Calculated properties

Compound, Case, Method, Remark, Result
gaseous RuF3, "p = 10 Pa, p(N2) = 100 Pa", unimolecular rate theory on CCSD(T)//PBE0-D3(BJ), the same calculation in ωB97M-V missed its lab check on main-group rates; spin-orbit coupling is treated only roughly, "log₁₀ k_uni,tot (s⁻¹), upper bound for one-step decomposition at T = 100 °C -28.3; log₁₀ k_uni,tot (s⁻¹), upper bound for one-step decomposition at T = 200 °C -19.8; log₁₀ k_uni,tot (s⁻¹), upper bound for one-step decomposition at T = 300 °C -14.3; log₁₀ k_uni,tot (s⁻¹), upper bound for one-step decomposition at T = 400 °C -10.5"
gas-phase dissociative electron attachment e⁻ + AlMe(NEtMe) → Al(NEtMe) + CH3⁻, -, B2GP-PLYP-D3(BJ)//ωB97X-D3(BJ), not checked against measurements, thermochemical threshold at 0 K 1.68 eV